Computed values

Task: estimate the r²SCAN+rVV10 shifted to the HSE06 gap result for orthorhombic C14H16O2Pd (C222_1, no. 20).
Answer: RI at 589 nm (along a) 1.81, refractive index at 589 nm for light polarized along b 2.37 and refractive index at 589 nm for light polarized along c 2.03

Q: What does r²SCAN+rVV10 give for C4H20B6N2O14 (P-1)?
A: The mean Bader charge on carbon atoms is 0.30 e, the mean Bader charge on hydrogen atoms is 0.39 e, the mean Bader charge on boron atoms is 2.43 e, the mean Bader charge on oxygen atoms is -1.52 e and the mean Bader charge on nitrogen atoms is -1.16 e.

Task: estimate the r²SCAN+rVV10 result for K2Y2HfSe6 (C2/m).
Answer: hole effective mass along the b axis 0.42 mₑ, mh* (∥ a) 0.49 mₑ and hole effective mass perpendicular to the ab plane 8.8 mₑ

Q: What does DFT-r2SCAN give for Yb2Zn(SO4)2(TeO3)2 (P-1)?
A: The shear modulus μ is 26.7 GPa, the elastic modulus (E) is 66.3 GPa, the Poisson coefficient is 0.24, the theoretical density is 5.30 g/cm3, the modulus of hydrostatic compression is 36.7 GPa and the universal anisotropy factor AU is 1.7.

Q: What does DFT-r2SCAN give for cubic InZrAg2 (Fm-3m, no. 225)?
A: The absorption cross section per unit volume of a small sphere in water from 400 to 700 nm is 14 μm²/μm³ and the absorption cross section per unit volume of a small sphere in water from 700 to 1350 nm is 6.5 μm²/μm³.

Task: estimate the r²SCAN+rVV10 result for orthorhombic PdTlCsBr4 (Pmmm, no. 47).
Answer: ΔE_hull 36 meV per atom, cohesive energy per atom 2.96 eV/atom, theoretical density 4.89 g/cm3 and ΔEf with SOC -1.006 eV/atom

Task: estimate the DFT-HSE06 result for monoclinic UCr2K3Te6 (C2/m, no. 12).
Answer: theoretical smallest valence-to-conduction band separation at the same k-point 0.67 eV

Q: What does DFT-r2SCAN give for orthorhombic InNb2Ta (Cmmm, no. 65)?
A: The ρλ along the worst axis is 15.8 ×10⁻¹⁶ Ω m².

Q: What does DFT-r2SCAN give for monoclinic Ca4EuO10B3 (Cm, no. 8)?
A: The occupation n_2p per O atom is 5.1 and the oxygen 2p band centre (filled states only, valence band top at zero) is -2.82 eV.

Q: What does DFT-r2SCAN give for orthorhombic Pt5Pd2Ti (Pbam, no. 55)?
A: The density of states at the Fermi level is 0.82 per eV per atom.

Task: estimate the DFT-r2SCAN result for cubic LaLiCs2F6 (Fm-3m, no. 225).
Answer: density of states effective mass for electrons 46 mₑ, Nc at 300 K 7.8e+21 cm^-3, energy separation to the next conduction band 0.20 eV, effective hole mass 7.6 mₑ, DOS effective mass m*_DOS (holes) 23 mₑ and Nv at 300 K 2.7e+21 cm^-3

Q: What does DFT-HSE06 give for trigonal HfTl2F6 (P-3m1, no. 164)?
A: The theoretical bandgap energy is 6.0 eV.

Task: estimate the r²SCAN+rVV10 result for monoclinic NpCe2Na3Te6 (C2/m, no. 12).
Answer: E_f -1.5 eV/atom

Task: estimate the DFT-r2SCAN result for SmBiO4 (C2/c).
Answer: effective electron mass at 4° to the c direction 0.32 mₑ, me* along b 0.42 mₑ and effective electron mass at 4° to the a* axis 0.46 mₑ

Task: estimate the DFT-HSE06 result for rhombohedral LiNaRbAs (R3m, no. 160).
Answer: theoretical smallest valence-to-conduction band separation at the same k-point 0.52 eV, theoretical SOC-corrected band gap 0.39 eV and theoretical minimum vertical band gap in the presence of SOC 0.43 eV

Q: What does DFT-r2SCAN give for monoclinic Ga2In3Mg (C2/m, no. 12)?
A: The smallest gallium–gallium separation d_min is 2.62 Å, the shortest Mg–Ga distance is 2.82 Å, the shortest In–Ga distance is 2.86 Å and the shortest Mg–In distance is 2.91 Å.

Task: estimate the r²SCAN+rVV10 shifted to the HSE06 gap result for tetragonal SnRb2I2Br4 (I4/m, no. 87).
Answer: n∞ 1.97, electronic part of the relative permittivity (εel) 3.88, n at 589 nm 2.11, static electronic birefringence 0.092, refractive-index anisotropy at 589 nm 0.174 and photon energy hν at the 1 per micron onset of direct absorption 2.33 eV

Task: estimate the DFT-r2SCAN result for orthorhombic Zn5AuRh6 (Immm, no. 71).
Answer: unscreened Drude ħω_p 4.39 eV, smallest principal Drude plasma energy ħω_p 3.97 eV, lowest plasmon frequency 18.22 eV, plasmonic figure of merit −ε′/ε″ at 633 nm 0.19, fraction of incident sunlight absorbed by an opaque specimen 34 % and T_vis of a 10 nm film 26 %

Task: estimate the DFT-r2SCAN result for monoclinic Ru2Ba2P2N (C2/m, no. 12).
Answer: plasma frequency 2.69 eV, RMS Fermi velocity 3.72 ×10⁵ m/s, resistivity–mean free path product (ρλ) 27.1 ×10⁻¹⁶ Ω m², smallest intraband plasma frequency 1.65 eV, maximum plasma frequency 3.18 eV and ρλ along the most favorable axis 20.0 ×10⁻¹⁶ Ω m²

Q: What does DFT-r2SCAN give for orthorhombic GaCo2Sc2 (Immm, no. 71)?
A: The maximum spin moment within an atomic sphere is 0.88 Bohr magnetons.

Task: estimate the DFT-r2SCAN result for BaAuAl2Si (I4mm).
Answer: occupation n_3p per Si atom 3.3 and barycentre of the filled part of the Si 3p band referenced to the Fermi energy -2.90 eV

Q: What does DFT-r2SCAN give for tetragonal Ga3Pd12Sb (P4/mmm, no. 123)?
A: The occupation n_4d per Pd atom is 9.3, the barycentre of the filled part of the Pd 4d band referenced to the Fermi energy is -2.73 eV, the occupation n_4s per Ga atom is 1.2, the barycentre of the filled part of the Ga 4s band referenced to the Fermi energy is -6.37 eV, the occupation n_4p per Ga atom is 1.9 and the barycentre of the filled part of the Ga 4p band referenced to the Fermi energy is -3.80 eV.

Q: What does DFT-r2SCAN give for tetragonal AlAu6Ti2 (P4_2/mnm, no. 136)?
A: The density of states at the Fermi level is 0.52 per eV per atom.

Task: estimate the DFT-r2SCAN result for rhombohedral Au4Rb3Fr (R-3m, no. 166).
Answer: effective mass of holes in the a–b plane 0.23 mₑ and c-axis hole mass mh,c 0.22 mₑ